DFT results

BaRh2Zn(11-20) surface (space group R-3m), 6.6-Å-thick slab by HSE06 → work function 3.11 eV
Hf3Co (space group Cmcm) by GGA-PBEsol → volume 18.5 Å³/atom
FePd2Zn, (110) film, about 8 Å thick, with In for the outermost Zn by vdW-DF-cx → net moment 0.83 μB/atom
corundum-type V2O3 (space group R-3c), Hf substituting for V, 1 in 16 by GGA-PBEsol (remark: doubtful: two programs disagree under PBEsol) → substitution energy -1.50 eV